| Formula | Space group | System | Theory | Result |
|---|---|---|---|---|
| InSn | P6₃/mmc | (10-10) surface, 12.0 Å thick | GGA-PBE | mean distance to the closest neighbouring atom 3.064 Å; extent of the slab's atomic coordinates along the surface normal 9.200 Å; separation of the closest pair of atoms 3.002 Å |
| PtNiSi₂ | Pmc2₁ | (010) surface, 5.8 Å thick | GGA-PBEsol | mean distance to the closest neighbouring atom 2.301 Å; extent of the slab's atomic coordinates along the surface normal 4.517 Å; separation of the closest pair of atoms 2.276 Å |
| ordered Mg₀.₅Zn₀.₅O | Ama2 | (100) surface, 4.9 Å thick | GGA-PBE | mean distance to the closest neighbouring atom 1.937 Å; extent of the slab's atomic coordinates along the surface normal 3.328 Å; separation of the closest pair of atoms 1.914 Å |
| ordered LiGaSe₁.₅S₀.₅ | Cm | (010) surface, 5.9 Å thick | GGA-PBEsol | mean distance to the closest neighbouring atom 2.345 Å; extent of the slab's atomic coordinates along the surface normal 4.819 Å; separation of the closest pair of atoms 2.255 Å |
| MgCd2SeTe2 | Cm | (010) surface, 9.0 Å film | r²SCAN | mean distance to the closest neighbouring atom 2.647 Å; extent of the slab's atomic coordinates along the surface normal 7.406 Å; separation of the closest pair of atoms 2.502 Å |
| NiAuSn8 | C222 | (010) surface, 17.5 Å film | GGA-PBE | mean distance to the closest neighbouring atom 2.736 Å; extent of the slab's atomic coordinates along the surface normal 14.42 Å; separation of the closest pair of atoms 2.666 Å |
| CuO | P4₂/mmc | (101) surface, 7.6 Å thick | GGA-PBEsol | mean distance to the closest neighbouring atom 1.855 Å; extent of the slab's atomic coordinates along the surface normal 6.056 Å; separation of the closest pair of atoms 1.819 Å |
| CrSn₂ | - | (0001) slab, ~10 Å thick, outermost Cr replaced by W | GGA-PBEsol | mean distance to the closest neighbouring atom 2.774 Å; distance between the outermost atomic planes 7.779 Å; distance from a substituted site to the nearest host atom in the film 2.681 Å |